Computed values

- gaseous GeF4(py), name: tetrafluoro(pyridine)germanium: binary-encounter-Bethe (BEB) theory on G0W0 levels//ωB97X-D3(BJ) (remark: not checked against measurements) total EI cross section (12 eV) 0.129 Å², total EI cross section (15 eV) 0.974 Å², total EI cross section (20 eV) 4.32 Å², total EI cross section (30 eV) 10.5 Å², total EI cross section (50 eV) 16.6 Å², total EI cross section (70 eV) 18.7 Å²
- gaseous Ti(NCO)(OMe)3, name: (isocyanato)trimethoxotitanium: binary-encounter-Bethe (BEB) theory on G0W0 levels//ωB97X-D3(BJ) (remark: not checked against measurements) total EI cross section (12 eV) 0.570 Å², total EI cross section (15 eV) 2.37 Å², total EI cross section (20 eV) 6.93 Å², total EI cross section (30 eV) 14.0 Å², total EI cross section (50 eV) 20.5 Å², total EI cross section (70 eV) 22.4 Å²
- gaseous Zr(SH)4, name: tetrakis(sulfanyl)zirconium: binary-encounter-Bethe (BEB) theory on G0W0 levels//ωB97X-D3(BJ) (remark: not checked against measurements) total EI cross section (12 eV) 1.54 Å², total EI cross section (15 eV) 5.10 Å², total EI cross section (20 eV) 10.6 Å², total EI cross section (30 eV) 17.2 Å², total EI cross section (50 eV) 21.4 Å², total EI cross section (70 eV) 21.6 Å²
- gaseous CClBr3, name: tribromochloromethane: binary-encounter-Bethe (BEB) theory on G0W0 levels//ωB97X-D3(BJ) (remark: not checked against measurements) total EI cross section (12 eV) 0.709 Å², total EI cross section (15 eV) 3.44 Å², total EI cross section (20 eV) 7.84 Å², total EI cross section (30 eV) 13.4 Å², total EI cross section (50 eV) 17.3 Å², total EI cross section (70 eV) 17.7 Å²
- gaseous MoOCl4, name: tetrachlorooxomolybdenum: binary-encounter-Bethe (BEB) theory on G0W0 levels//ωB97X-D3(BJ) (remark: not checked against measurements) total EI cross section (12 eV) 0.180 Å², total EI cross section (15 eV) 2.35 Å², total EI cross section (20 eV) 7.04 Å², total EI cross section (30 eV) 13.2 Å², total EI cross section (50 eV) 18.2 Å², total EI cross section (70 eV) 19.2 Å²
- gaseous CrCl4, name: chromium tetrachloride: binary-encounter-Bethe (BEB) theory on G0W0 levels//ωB97X-D3(BJ) (remark: not checked against measurements) total EI cross section (12 eV) 0.0847 Å², total EI cross section (15 eV) 1.92 Å², total EI cross section (20 eV) 5.98 Å², total EI cross section (30 eV) 11.2 Å², total EI cross section (50 eV) 15.5 Å², total EI cross section (70 eV) 16.4 Å²
- gaseous MoO2Cl(NH2), name: amidochlorodioxomolybdenum: binary-encounter-Bethe (BEB) theory on G0W0 levels//ωB97X-D3(BJ) (remark: not checked against measurements) total EI cross section (12 eV) 0.105 Å², total EI cross section (15 eV) 1.36 Å², total EI cross section (20 eV) 4.25 Å², total EI cross section (30 eV) 8.35 Å², total EI cross section (50 eV) 12.0 Å², total EI cross section (70 eV) 13.1 Å²
- gaseous SnF3I, name: trifluoroiodotin: binary-encounter-Bethe (BEB) theory on G0W0 levels//ωB97X-D3(BJ) (remark: not checked against measurements) total EI cross section (12 eV) 0.128 Å², total EI cross section (15 eV) 1.03 Å², total EI cross section (20 eV) 3.35 Å², total EI cross section (30 eV) 6.85 Å², total EI cross section (50 eV) 9.87 Å², total EI cross section (70 eV) 10.7 Å²
- gaseous Al(CH2SiMe3)Cl2, name: dichloro(trimethylsilylmethyl)aluminium: binary-encounter-Bethe (BEB) theory on G0W0 levels//ωB97X-D3(BJ) (remark: not checked against measurements) total EI cross section (12 eV) 0.452 Å², total EI cross section (15 eV) 3.30 Å², total EI cross section (20 eV) 9.69 Å², total EI cross section (30 eV) 18.2 Å², total EI cross section (50 eV) 24.4 Å², total EI cross section (70 eV) 25.3 Å²